Computed values

Task: estimate the r2SCAN+rVV10 result for HfTe2 (P63mc).
Answer: average volume per atom 31.4 Å³ per atom